{"compound": "amorphous mixed oxide of indium, gallium and zinc in the atomic proportions 1:4:1", "system": "O atom (neighbours Ga at 1.84 Å (which has 4 O), Ga at 1.85 Å (3 O), Zn at 1.97 Å (4 O); 3.04 Å from the defect) at an O vacancy with one H 4.3 Å away (charge 0; as H on metal; the missing O was bonded to 3 Ga; the metals nearest to the vacant site are Ga at 1.7 Å, Zn at 2.0 Å, In at 2.1 Å, Ga at 3.1 Å and Zn at 3.4 Å)", "method": "HSE06 on r2SCAN geometries", "remark": "not checked against measurements; a learned potential made the glass; this form is never the stable one in HSE06", "one-third of the trace of the ¹⁷O hyperfine tensor [MHz]": -46.5, "principal ¹⁷O HFCC (smallest in magnitude) [MHz]": -31.3, "principal ¹⁷O hyperfine coupling constant of intermediate magnitude [MHz]": -31.9, "largest-magnitude principal component of the oxygen-17 hyperfine interaction [MHz]": -76.2}
{"compound": "amorphous mixed oxide of indium, gallium and zinc in the atomic proportions 2:1:1", "system": "O atom (neighbours Ga at 1.88 Å (which has 5 O), In at 2.14 Å (6 O), In at 2.33 Å (6 O), In at 2.44 Å (4 O); 3.51 Å from the defect) at an O vacancy with one H 2.4 Å away (charge 0; as H on metal; the missing O was bonded to 1 In and 2 Ga; the metals nearest to the vacant site are In at 1.8 Å, In at 2.4 Å, Ga at 2.6 Å, Zn at 3.0 Å and Ga at 3.5 Å)", "method": "DFT-r2SCAN", "remark": "not checked against measurements; a learned potential made the glass; this form is never the stable one in HSE06", "one-third of the trace of the ¹⁷O hyperfine tensor [MHz]": -34.3, "principal ¹⁷O HFCC (smallest in magnitude) [MHz]": -27.9, "principal ¹⁷O hyperfine coupling constant of intermediate magnitude [MHz]": -28.0, "largest-magnitude principal component of the oxygen-17 hyperfine interaction [MHz]": -47.0}
{"compound": "amorphous oxide of In and Ga in the atomic ratio 1:2", "system": "O atom (neighbours Ga at 1.87 Å (which has 5 O), Ga at 1.87 Å (3 O), Ga at 1.88 Å (4 O); 2.77 Å from the defect) at an O vacancy holding one H (charge 0; as H on metal; the missing O was bonded to 2 In and 2 Ga; nearest metals Ga at 1.8 Å, In at 2.0 Å, In at 2.3 Å, Ga at 2.5 Å and Ga at 3.7 Å)", "method": "DFT-r2SCAN", "remark": "not checked against measurements; a learned potential made the glass; it may ionize in a larger cell; this form is never the stable one in HSE06", "one-third of the trace of the ¹⁷O hyperfine tensor [MHz]": -89.0, "principal ¹⁷O HFCC (smallest in magnitude) [MHz]": -80.0, "principal ¹⁷O hyperfine coupling constant of intermediate magnitude [MHz]": -80.0, "largest-magnitude principal component of the oxygen-17 hyperfine interaction [MHz]": -107}
{"compound": "amorphous Ga-Zn oxide (Ga:Zn = 5:1)", "system": "O atom (neighbours Ga at 1.87 Å (which has 3 O), Ga at 1.90 Å (5 O), Zn at 1.94 Å (3 O); 2.88 Å from the defect) at an O vacancy with one H 2.9 Å away (charge 0; as H on metal; the missing O was bonded to 3 Ga; the metals nearest to the vacant site are Ga at 1.7 Å, Ga at 1.8 Å, Ga at 2.2 Å, Ga at 3.4 Å and Ga at 3.4 Å)", "method": "DFT-r2SCAN", "remark": "not checked against measurements; a learned potential made the glass; this form is never the stable one in HSE06", "one-third of the trace of the ¹⁷O hyperfine tensor [MHz]": -71.0, "principal ¹⁷O HFCC (smallest in magnitude) [MHz]": -56.0, "principal ¹⁷O hyperfine coupling constant of intermediate magnitude [MHz]": -56.0, "largest-magnitude principal component of the oxygen-17 hyperfine interaction [MHz]": -101}
{"compound": "amorphous oxide of In and Zn in the atomic ratio 1:1", "system": "O atom (neighbours Zn at 1.86 Å (which has 3 O), In at 2.06 Å (5 O), In at 2.22 Å (6 O); 3.01 Å from the defect) at an O vacancy with one H 2.7 Å away (charge 0; as H on metal; the missing O was bonded to 2 In and 1 Zn; the metals nearest to the vacant site are In at 1.7 Å, Zn at 2.1 Å, In at 2.2 Å, In at 3.1 Å and Zn at 3.7 Å)", "method": "HSE06 on r2SCAN geometries", "remark": "not checked against measurements; a learned potential made the glass; this form is never the stable one in HSE06", "one-third of the trace of the ¹⁷O hyperfine tensor [MHz]": -12.0, "principal ¹⁷O HFCC (smallest in magnitude) [MHz]": -6.6, "principal ¹⁷O hyperfine coupling constant of intermediate magnitude [MHz]": -6.8, "largest-magnitude principal component of the oxygen-17 hyperfine interaction [MHz]": -22.6}